Calculations on Ge3Sb2SeS2Te3 (Cm) with PET-MAD-S 1.6 (machine-learned potential) (remark: doubtful: the cell and its end members may not have kept one structure) yield a mixing enthalpy with respect to Cm Ge<sub>3</sub>Sb<sub>2</sub>Se<sub>3</sub>Te<sub>3</sub> and Cm Ge<sub>3</sub>Sb<sub>2</sub>S<sub>3</sub>Te<sub>3</sub> of -1.401 meV atom⁻¹.